DFT results

PET-MAD-S 1.6 (machine-learned potential) predicts that CuAu-ordered InGaSb2 (P-4m2) has a volume of 31.9 Å³ per atom. DFT (LDA) gives a sheet of iron(II) bromide a density of states within about 0.2 eV of the Fermi level of 1.115 states/eV per atom, a spin polarisation near the Fermi level of -100 % and a largest spin moment on one atom of 3.319 μB. PBE+D3(BJ) gives In2GaAl2P5 (Cm) (-3% biaxial strain in the (010) plane, other dimensions held) a calculated band gap of 1.48 eV. DFT-PBEsol gives Zn₆HgPbS₈ (P3m1) a formation energy of -0.64 eV per atom.